First-principles data

(2×2)-O/Ru(0001) (0.25 ML, hcp hollow), B atom (in BH2; bonded to 2 H, and to O and 3 Ru of the surface) of reacted BH3 (split into BH2 (on O and Ru) and H (on Ru)), adsorbed at an areal density of 0.99/nm²; r²SCAN ΔSCF on r²SCAN+rVV10 geometries (remark: its lab check passed, but had no case like this; other products may be lower); binding energy Eb of the boron 1s level with respect to the Fermi energy after calibration to one experimental line: 189.66 eV
alpha-quartz silicon dioxide, silicon self-interstitial, charge +1, spin 1/2, about C1 symmetry, nucleus: O with 2 Si at 1.61 to 1.63 Å, part of the defect, 5.36 Å from the atom with the most spin; DD-PBE0 on HSE06 geometries (remark: the state is in doubt); ¹⁷O hyperfine coupling (Axx + Ayy + Azz)/3: -0.14 MHz; ¹⁷O anisotropic HFCC A_aniso (A∥ = A_iso + 2A_aniso): -0.10 MHz; ¹⁷O NQCC: -4.83 MHz; Voronoi spin population of the atom: 0.000 electrons
SiO2 on Si(111), Si dangling bond (backed by three Si, a centre of the Pb family) near the interface, interface 2, 0.8 Å on the Si side, Fermi level at the Si valence-band top, referenced to H2 molecules; HISS (remark: one site in one model; not checked against measurements); ΔEf (q = +1) from the H-terminated site: 1.07 eV; ΔEf (q = 0) from the H-terminated site: 1.26 eV; ΔEf (q = -1) from the H-terminated site: 2.56 eV
SiHCl2 adsorbed on the N-precovered (9.7 nm⁻²), Si-terminated (112) surface of tetragonal MoSi2, in-plane cell area 1.24 nm²; rev-vdW-DF2 (remark: the surface itself rearranges; the layer has a lower arrangement that the search missed; may include a further rebuilding of the surface); shortest Si_ads–Si_surf distance: 2.37 Å; nearest-neighbour Cl_ads–Si_surf distance: 2.46 Å; longest Cl–Si bond in the adsorbed species: 2.18 Å; adsorbate Si–H bond length: 1.49 Å
bare Si(100), with buckled dimers (p(2×2)), B atom (in BCl2; bonded to 2 Cl, and to Si of the surface) of reacted BCl3 (split into BCl2 (on Si) and Cl (on Si)), coverage 0.85 per nm²; r²SCAN ΔSCF on r²SCAN+rVV10 geometries (remark: not checked against measurements; other products may be lower; less sure, as electrons probably drifted into a level that the hole pulls down); XPS chemical shift of B 1s vs. B bonded to 3 Cl in BCl3(g): -3.90 eV; final-state relaxation contribution to the B 1s chemical shift from boron bonded to 3 chlorine atoms in the free BCl3 molecule: -2.93 eV
the aqueous equilibrium [Se(OH)3]⁺ ⇌ [SeO(OH)2] + H⁺; ωB97M-V/SMD//B3LYP-D4 with 12 explicit outer waters (remark: this method missed its lab check; the method's mean absolute error on like measurements is 1.6 log units); ionisation constant pKa at 25 °C: -2.2; ΔrG⦵(25 °C): -12.3 kJ mol⁻¹
OH-covered Cu2O(100) (5.6 bridging OH per nm²), a model for native Cu oxide, reaction O-H* + Ru(tmm)(CO)3 → O-Ru(CO)3(tmm·H)* (Ru(tmm)(CO)3 = tricarbonyl(trimethylenemethane)ruthenium) at a full inhibitor layer of 3-hexyne (bound by hexyne + H* → C6H11*; 2.8 per nm²), 1.43 nm² supercell, gas pressure 10 Pa; transition-state theory on HSE06-D3(BJ)//r²SCAN+rVV10 (remark: not checked against measurements; the product can fall back, so it assumes a further step that takes 1 s; with estimated vibrations); log10 of the site-normalized net reaction rate in s⁻¹ at 150 °C, with competing channels neglected: -38.4; log10 of the site-normalized net reaction rate in s⁻¹ at 250 °C, with competing channels neglected: -33.7; log10 of the site-normalized net reaction rate in s⁻¹ at 350 °C, with competing channels neglected: -30.5
surface reaction CCOH_ads → CCO_ads + H_ads on single-crystal Cu(111); rev-vdW-DF2; TS O···H distance (bond cleavage): 1.32 Å; absolute value of the transition-state imaginary frequency, frozen slab: 1439 cm^-1; net Bader charge of the adsorbate at the transition state: -0.64 e; ΔZPE‡ (forward): -0.20 eV
beta-silicon nitride, hafnium atom occupying a silicon lattice site, spin-polarized, total moment 1 μB at charge state -1 and 0 μB at charge state -2; DD-r²SCAN (remark: such barriers missed their lab check, and real ones can be far lower); electron capture barrier Eb (classical, CCD, initial charge state q = -1): 0.00 eV; Marcus barrier for electron capture in charge state -1: 0.01 eV
a-Al2O3 with a surface OH coverage of 7.2 per nm², reaction O-H* + MoO2Br2 → O-MoOBr2(OH)*, A = 1.11 nm² per cell; optB88-vdW//r²SCAN+rVV10 (remark: not checked against measurements; one patch of a glass that a learned potential made; the slab has a lower form); reaction energy to the adsorbed products, relative to the separated reactants: -0.99 eV
rock-salt AlN doped with 16.7 at.% B (cation basis), stress-free, Al40B8N48 SQS supercell, one configuration; HSE06 on r²SCAN+rVV10 geometries (remark: the same calculation in r2SCAN+rVV10 missed its lab check); relative energy with respect to the wurtzite phase: 402.0 meV per formula unit
Lu2CoGa8 (space group P4/mmm), r2SCAN structure; HSE06; ρ₀λ product along a (constant mean free path approximation): 11.2 ×10⁻¹⁶ Ω m²; ρλ along the c axis at constant λ: 27.6 ×10⁻¹⁶ Ω m²; resistivity times electron mean free path (same λ for all states, from the directional mean of the conductivity): 14.0 ×10⁻¹⁶ Ω m²
CH3CH2CH2CH on the Si/Ti-terminated C54 TiSi2(131) surface (a < b < c setting); optB88-vdW//rev-vdW-DF2 (remark: the same calculation in rev-vdW-DF2 missed its lab check); formation energy (reference species: CH4(g), H2(g)): 1.82 eV
a free-standing (011) film of 8 cation layers cut from polar orthorhombic (Pca21) Hf0.5Zr0.5O2, polar axis c, Hf and Zr in alternate planes, with 2 × (O replaced by 2 F) on each face per 37 Å² cell; r²SCAN+rVV10 (remark: not checked against measurements); ECN of cation layer 7 from the P+ surface: 6.6; ECN of cation layer 8 from the P+ surface: 5.6
one K atom on free-standing monolayer 1H-MoS2 with two neighbouring empty S columns; HSE06+rVV10 on r²SCAN+rVV10 geometries (remark: the same calculation in r2SCAN+rVV10 missed its lab check); E_sheet + E_free atom − E_sheet+atom at the most stable site: 3.39 eV; energy of the transition state for crossing the sheet, with the free atom as zero: 1.40 eV; energy of the lowest-energy site referenced to the adatom on the pristine sheet: -1.47 eV; energy at the through-sheet saddle point with respect to an adatom on the defect-free sheet: 3.31 eV
rutile titania, iron atom occupying a titanium lattice site, charge +1, spin 3/2, about C2v symmetry, nucleus: Ti with 6 O at 1.92 to 2.02 Å, 2.94 Å from the atom with the most spin, mean of 2 alike; r²SCAN on HSE06 geometries (remark: not checked against measurements; this charge is never the stable one; the ground state is unsure); ⁴⁷Ti quadrupolar coupling constant: -19.3 MHz
a-InGaZnO (In:Ga:Zn = 2:2:1), In atom (bonded to 5 O at 2.06 to 2.21 Å), defect-free, melt-quenched sample 1; LAK on r²SCAN geometries (remark: such values missed their lab check, which had only other elements; a learned potential made the glass); nuclear quadrupole interaction constant C_Q(¹¹⁵In): -213 MHz
gas-phase ion-pair formation e⁻ + SeMe2 → SeMe⁻ + CH3⁺ + e⁻; B2GP-PLYP-D3(BJ)//ωB97X-D3(BJ) (remark: not checked against measurements); thermochemical threshold Eth(0 K): 10.67 eV
gaseous ZnI2⁻, doublet, anion of: zinc diiodide; ωB97X-D3(BJ); ZPVE: 0.026 eV
a-InGaZnO4 model prepared by cooling at 270 K/ps, In atom (bonded to 6 O at 2.02 to 2.30 Å), defect-free, melt-quenched sample 3; HSE06 on r²SCAN geometries (remark: such values missed their lab check, which had only other elements; a learned potential made the glass; the sign means little, as η is near 1); nuclear quadrupole interaction constant C_Q(¹¹⁵In): 302 MHz
N dangling bond bonded to three Ga in the Al2SiO5/GaN(0001) interfacial region, 1.1 Å into the GaN from interface 2, the N face, (000-1), of GaN against Al2SiO5, total charge 0, reaction: N• + H2 → N-H + H; HSE06 (remark: one path at one site in one model; the start was held apart, and is no minimum; the released atom ends up bonded, not free; not checked against measurements); energy change from the isolated neutral dangling bond and gaseous H2 to the initial state: 0.75 eV
4H-silicon carbide (space group P63mc), iron atom occupying a silicon lattice site, 4H polytype, charge -1, spin 5/2, on the hexagonal site of Si, about C3v symmetry, nucleus: Si with 4 C at 1.84 to 1.90 Å, 3.08 Å from the atom with the most spin, mean of 6 alike; HSE06 (remark: the isotropic part lacks core polarization); Si-29 contact hyperfine constant: -3.78 MHz; anisotropic ²⁹Si hyperfine constant b (A∥ = a + 2b): -0.60 MHz
Mo (molybdenum) (space group Im-3m), large island, one atomic layer thick, on the (211) facet, unreconstructed, Wulff shape at 0 K from the step along [-111], the step along [01-1] (that of faces tilted towards (111)) and the step along [0-11] (that of faces tilted towards (100)); LDA on rescaled PBEsol geometries (remark: the same calculation in r2SCAN+rVV10 missed its lab check; not converged with the slab's thickness or the k-mesh); island aspect ratio (maximum width/minimum width): 1.66; relative contribution of step edges parallel to [-111] to the island perimeter: 57 %; relative contribution to the island's boundary length from step edges along [01-1] (as on surfaces offcut toward (111)): 21 %; relative contribution to the island's boundary length from step edges along [0-11] (as on surfaces offcut toward (100)): 21 %
Ag (FCC) Sigma 11 (77-1)/(-5-57)[1-10] asymmetric tilt GB; RPBE (remark: not checked against measurements; a lower structure may exist; the work of separation may be too high; may not be converged; may depend on the cell's size); work of separation (W_sep): 0.94 J/m²